DFT results

| Crystal | Symmetry | Case | Method | Remark | Result |
|---|---|---|---|---|---|
| TbRu3B2 | P6/mmm | O substituting for B, 8.33% O | r2SCAN | - | average DOS within approximately ±0.4 eV of the Fermi level 0.729 states/eV per atom; spin polarization ratio near the Fermi energy -10.83 %; cell spin magnetic moment 34.37 Bohr magnetons; max. atomic spin moment m<sub>s</sub> 5.905 Bohr magnetons |
| TaNbO5 | Cc | neutral O vacancy (site 5 of 5), 28-atom cell, from the pure elements | r2SCAN | - | defect formation energy 4.90 eV |
| BaNi<sub>4</sub>O<sub>8</sub> (barium nickel oxide) | R-3m | Si-for-O substitution (site 1 of 2), 1 out of 16 | r2SCAN | doubtful: a label or description may not fit the structure that was computed | mean dopant–neighbour distance over the 3 closest atoms 1.630 angstrom |
| Y6TaNbO14 | C2/m | neutral Y vacancy (site 3 of 3), 44-atom cell | DD-PBE0 | - | calculated E<sub>gap</sub> (HOMO-LUMO) 2.705 eV; cell spin magnetic moment 3 Bohr magnetons; max. atomic spin moment m<sub>s</sub> 0.862 Bohr magnetons |
| SrMg<sub>4</sub>Ga<sub>2</sub> intermetallic | Cmmm | - | HISS | - | calculated electronic band gap 0.00 eV |
| MgLiCuSiSTe<sub>3</sub> | P1 | - | HSE06 | doubtful | orientationally averaged effective hole mass (harmonic average) 0.464 m0 |
| In4GaP2As3 | C2 | Cd substituting for In (next to 3 As and 1 P), 1 in 12 | r2SCAN+D4 | doubtful: it includes the strain energy of another functional's geometry | energy of substitution 1.10 eV |
| Cu<sub>5</sub>O<sub>8</sub> (copper oxide) | F-43m | - | r2SCAN | doubtful | average volume per atom 10.5 Å³ per atom |
| Pb<sub>3</sub>SnSe<sub>2</sub>Te<sub>2</sub> | R3m | Sb-for-Te substitution (next to 6 Pb), 1 out of 8 | PET-MAD-S 1.6 (machine-learned potential) | - | energy of substitution 0.99 eV |
| ordered Hf<sub>0.5</sub>Zr<sub>0.5</sub>Ge | Pmc2<sub>1</sub> | - | HSE12s | - | average DOS within approximately ±0.4 eV of the Fermi level 0.238 states/eV per atom |
| Sc2Cu2Zn3 | C2/m | - | PET-OMat-S (machine-learned potential) | - | lowest zone-center optical phonon frequency (negative if imaginary) 89.76 cm⁻¹ |
| Re<sub>3</sub>P<sub>4</sub> (rhenium phosphide) | P-1 | - | HISS | - | average DOS within approximately ±0.4 eV of the Fermi level 0.274 states/eV per atom |